Computed values

Compound  System  Method  Remark  Result
amorphous InGaZnO4 (cooled at 270 K/ps)  In atom (bonded to 6 O at 2.05 to 2.50 Å), defect-free, quenched sample 2  r2SCAN with semicore states  such values missed their lab check, which had only other elements; a learned potential made the glass  ¹¹⁵In NMR quadrupolar coupling parameter C_Q 218 MHz
amorphous phase of In-Ga-Zn-O with 3:1:1 cation stoichiometry  In atom (with a share of the trapped electrons; neighbours O at 2.10, 2.25, 2.28 and 2.29 Å; nearest metal In at 2.78 Å; 4.9 Å from the defect) at interstitial H (charge -1; as a hydroxyl; nearest metals Zn at 2.5 Å, Ga at 2.5 Å, Zn at 2.5 Å, In at 2.6 Å and In at 2.8 Å)  HSE06 on r2SCAN geometries  such values missed their lab check, which had only other elements; a learned potential made the glass; it may ionize in a larger cell; metals trap two of the electrons, and in HSE06 such forms are almost never as stable as charge +1; includes a lasting rearrangement of the glass  ¹¹⁵In NMR quadrupolar coupling parameter C_Q -232 MHz; electric-field-gradient (EFG) asymmetry η 0.59
amorphous phase of In-Ga-Zn-O with 2:2:1 cation stoichiometry  In atom (bonded to 6 O and 1 H; to 6 O without the defect; 2.17 Å from the defect) at interstitial H (charge -1; as H on metal; nearest metals In at 2.0 Å, Ga at 2.1 Å, In at 2.2 Å, Ga at 2.6 Å and Ga at 3.0 Å)  HSE06 on r2SCAN geometries  such values missed their lab check, which had only other elements; a learned potential made the glass; usually not the lowest form at this charge  ¹¹⁵In NMR quadrupolar coupling parameter C_Q -293 MHz
amorphous In-Ga-Zn oxide (In:Ga:Zn = 3:1:2)  In atom (neighbours O at 2.07, 2.08, 2.16, 2.41 and 2.61 Å; H at 1.92 Å; nearest metal Zn at 3.24 Å; 1.92 Å from the defect) at an O vacancy holding one H (charge +1; as H on metal; the missing O was bonded to 3 In; nearest metals In at 2.0 Å, In at 2.0 Å, In at 2.2 Å, Ga at 3.5 Å and Zn at 3.7 Å)  LAK on r2SCAN geometries  such values missed their lab check, which had only other elements; a learned potential made the glass; the sign means little, as η is near 1  ¹¹⁵In NMR quadrupolar coupling parameter C_Q -136 MHz; electric-field-gradient (EFG) asymmetry η 0.90
amorphous In-Ga-Zn oxide (In:Ga:Zn = 2:1:1)  In atom (bonded to 6 O at 2.08 to 2.38 Å), defect-free, quenched sample 1  r2SCAN  such values missed their lab check, which had only other elements; a learned potential made the glass  ¹¹⁵In NMR quadrupolar coupling parameter C_Q 207 MHz; electric-field-gradient (EFG) asymmetry η 0.56
amorphous phase of In-Ga-Zn-O with 1:2:1 cation stoichiometry  In atom (bonded to 5 O; to 6 O without the defect; 3.88 Å from the defect) at an O vacancy holding one H (charge +1; as H on metal; the missing O was bonded to 3 Ga; nearest metals Ga at 1.7 Å, Ga at 2.7 Å, Zn at 3.2 Å, Ga at 3.3 Å and Zn at 3.5 Å)  r2SCAN  such values missed their lab check, which had only other elements; a learned potential made the glass  ¹¹⁵In NMR quadrupolar coupling parameter C_Q 182 MHz; electric-field-gradient (EFG) asymmetry η 0.34
amorphous In-Ga oxide (In:Ga = 3:1)  In atom (bonded to 5 O; to 6 O without the defect; 2.40 Å from the defect) at an O vacancy (charge 0; the missing O was bonded to 3 In and 1 Ga; nearest metals Ga at 1.6 Å, In at 1.9 Å, In at 2.4 Å, In at 2.5 Å and In at 3.7 Å)  r2SCAN  such values missed their lab check, which had only other elements; a learned potential made the glass  ¹¹⁵In NMR quadrupolar coupling parameter C_Q 154 MHz; electric-field-gradient (EFG) asymmetry η 0.77
amorphous phase of In-Ga-Zn-O with 10:1:1 cation stoichiometry  In atom (bonded to 6 O; 2.89 Å from the defect) at interstitial H (charge -1; as a hydroxyl; nearest metals In at 2.4 Å, In at 2.5 Å, In at 2.6 Å, In at 2.9 Å and In at 3.1 Å)  HSE06 on r2SCAN geometries  such values missed their lab check, which had only other elements; a learned potential made the glass; it may ionize in a larger cell; metals trap two of the electrons, and in HSE06 such forms are almost never as stable as charge +1  ¹¹⁵In NMR quadrupolar coupling parameter C_Q 205 MHz
amorphous indium-gallium oxide (1:1 In:Ga)  In atom (bonded to 6 O; to 7 O without the defect; 3.28 Å from the defect) at interstitial H (charge -1; as a hydroxyl; nearest metals Ga at 2.4 Å, Ga at 2.5 Å, In at 2.7 Å, In at 2.7 Å and Ga at 2.7 Å)  LAK on r2SCAN geometries  such values missed their lab check, which had only other elements; a learned potential made the glass; metals trap two of the electrons, and in HSE06 such forms are almost never as stable as charge +1; includes a lasting rearrangement of the glass  ¹¹⁵In NMR quadrupolar coupling parameter C_Q -165 MHz
amorphous In-Ga-Zn oxide (In:Ga:Zn = 4:2:3)  In atom (bonded to 4 O; to 5 O without the defect; 2.43 Å from the defect) at an O vacancy holding one H (charge +1; as H on metal; the missing O was bonded to 3 In; nearest metals In at 2.1 Å, In at 2.2 Å, In at 2.4 Å, In at 3.1 Å and In at 3.2 Å)  r2SCAN  such values missed their lab check, which had only other elements; a learned potential made the glass  ¹¹⁵In NMR quadrupolar coupling parameter C_Q 196 MHz; electric-field-gradient (EFG) asymmetry η 0.33
amorphous indium-zinc oxide (1:1 In:Zn)  In atom (bonded to 5 O; to 6 O without the defect; 2.06 Å from the defect) at an O vacancy (charge 0; the missing O was bonded to 2 In and 1 Zn; nearest metals Zn at 1.7 Å, In at 1.7 Å, In at 2.1 Å, In at 3.2 Å and In at 3.4 Å)  HSE06 on r2SCAN geometries  such values missed their lab check, which had only other elements; a learned potential made the glass  ¹¹⁵In NMR quadrupolar coupling parameter C_Q -269 MHz
amorphous indium-gallium oxide (1:5 In:Ga)  In atom (bonded to 5 O; to 6 O without the defect; 2.03 Å from the defect) at an O vacancy (charge +2; the missing O was bonded to 1 In and 3 Ga; nearest metals In at 2.0 Å, Ga at 2.2 Å, Ga at 2.4 Å, Ga at 2.8 Å and Ga at 3.3 Å)  LAK on r2SCAN geometries  such values missed their lab check, which had only other elements; a learned potential made the glass; includes a lasting rearrangement of the glass  ¹¹⁵In NMR quadrupolar coupling parameter C_Q 304 MHz
amorphous phase of In-Ga-Zn-O with 2:3:1 cation stoichiometry  In atom (bonded to 6 O; to 5 O without the defect; 3.58 Å from the defect) at an O vacancy holding two H (charge 0; as two H on metals; the missing O was bonded to 2 In, 1 Ga and 1 Zn; nearest metals In at 1.8 Å, Ga at 2.1 Å, Zn at 2.4 Å, In at 2.4 Å and In at 3.4 Å)  r2SCAN  such values missed their lab check, which had only other elements; a learned potential made the glass  ¹¹⁵In NMR quadrupolar coupling parameter C_Q 301 MHz; electric-field-gradient (EFG) asymmetry η 0.37
amorphous In2O3  In atom (bonded to 6 O; 3.88 Å from the defect) at an O vacancy holding one H (charge -1; as H on metal; the missing O was bonded to 3 In; nearest metals In at 1.4 Å, In at 1.9 Å, In at 2.3 Å, In at 3.1 Å and In at 3.8 Å)  HSE06 on r2SCAN geometries  such values missed their lab check, which had only other elements; a learned potential made the glass; metals trap two of the electrons, and in HSE06 such forms are almost never as stable as charge +1; the sign means little, as η is near 1  ¹¹⁵In NMR quadrupolar coupling parameter C_Q -160 MHz
amorphous phase of In-Ga-Zn-O with 5:1:3 cation stoichiometry  In atom (bonded to 6 O; 3.09 Å from the defect) at interstitial H (charge -1; as a hydroxyl; nearest metals Zn at 2.6 Å, In at 2.8 Å, In at 2.9 Å, In at 3.1 Å and In at 3.1 Å)  r2SCAN  such values missed their lab check, which had only other elements; a learned potential made the glass; metals trap two of the electrons, and in HSE06 such forms are almost never as stable as charge +1; includes a lasting rearrangement of the glass  ¹¹⁵In NMR quadrupolar coupling parameter C_Q -278 MHz; electric-field-gradient (EFG) asymmetry η 0.48
amorphous indium-zinc oxide (1:5 In:Zn)  In atom (bonded to 5 O; 2.70 Å from the defect) at interstitial H (charge -1; as a hydroxyl; nearest metals Zn at 2.4 Å, Zn at 2.5 Å, Zn at 2.5 Å, Zn at 2.6 Å and Zn at 2.7 Å)  r2SCAN  such values missed their lab check, which had only other elements; a learned potential made the glass; metals trap two of the electrons, and in HSE06 such forms are almost never as stable as charge +1; includes a lasting rearrangement of the glass  ¹¹⁵In NMR quadrupolar coupling parameter C_Q -360 MHz; electric-field-gradient (EFG) asymmetry η 0.58
amorphous In-Ga-Zn oxide (In:Ga:Zn = 2:1:2)  In atom (bonded to 6 O at 2.08 to 2.25 Å), defect-free, quenched sample 2  r2SCAN with semicore states  such values missed their lab check, which had only other elements; a learned potential made the glass; the sign means little, as η is near 1  ¹¹⁵In NMR quadrupolar coupling parameter C_Q 196 MHz
amorphous indium-zinc oxide (2:1 In:Zn)  In atom (bonded to 5 O; 3.99 Å from the defect) at an O vacancy holding one H (charge -1; as H on metal; the missing O was bonded to 3 In and 1 Zn; nearest metals Zn at 1.8 Å, In at 1.8 Å, In at 2.2 Å, Zn at 2.9 Å and In at 3.2 Å)  r2SCAN  such values missed their lab check, which had only other elements; a learned potential made the glass; it may ionize in a larger cell; metals trap two of the electrons, and in HSE06 such forms are almost never as stable as charge +1  ¹¹⁵In NMR quadrupolar coupling parameter C_Q -148 MHz; electric-field-gradient (EFG) asymmetry η 0.16
amorphous phase of In-Ga-Zn-O with 4:1:1 cation stoichiometry  In atom (bonded to 5 O; 2.60 Å from the defect) at an O vacancy holding two H (charge +2; as one H on metal and a hydroxyl; the missing O was bonded to 3 In and 1 Zn; nearest metals Zn at 1.9 Å, In at 2.1 Å, In at 2.2 Å, In at 2.4 Å and In at 3.6 Å)  LAK on r2SCAN geometries  such values missed their lab check, which had only other elements; a learned potential made the glass  ¹¹⁵In NMR quadrupolar coupling parameter C_Q -204 MHz
amorphous indium-zinc oxide (1:2 In:Zn)  In atom (bonded to 6 O; 3.63 Å from the defect) at an O vacancy holding two H (charge +2; as one H on metal and a hydroxyl; the missing O was bonded to 2 In and 2 Zn; nearest metals Zn at 1.9 Å, In at 2.0 Å, In at 2.3 Å, Zn at 3.0 Å and Zn at 3.5 Å)  HSE06 on r2SCAN geometries  such values missed their lab check, which had only other elements; a learned potential made the glass  ¹¹⁵In NMR quadrupolar coupling parameter C_Q -179 MHz
amorphous phase of In-Ga-Zn-O with 5:1:6 cation stoichiometry  In atom (bonded to 6 O; 2.61 Å from the defect) at interstitial H (charge -1; as a hydroxyl; nearest metals In at 2.6 Å, In at 2.7 Å, In at 2.7 Å, Zn at 2.8 Å and Ga at 2.9 Å)  LAK on r2SCAN geometries  such values missed their lab check, which had only other elements; a learned potential made the glass; metals trap two of the electrons, and in HSE06 such forms are almost never as stable as charge +1; includes a lasting rearrangement of the glass  ¹¹⁵In NMR quadrupolar coupling parameter C_Q 138 MHz
amorphous phase of In-Ga-Zn-O with 1:4:1 cation stoichiometry  In atom (bonded to 5 O; 3.39 Å from the defect) at an O vacancy holding one H (charge -1; as H on metal; the missing O was bonded to 1 In and 2 Ga; nearest metals Ga at 1.4 Å, In at 1.9 Å, Ga at 2.1 Å, In at 3.4 Å and Ga at 3.5 Å)  LAK on r2SCAN geometries  such values missed their lab check, which had only other elements; a learned potential made the glass; metals trap two of the electrons, and in HSE06 such forms are almost never as stable as charge +1  ¹¹⁵In NMR quadrupolar coupling parameter C_Q -209 MHz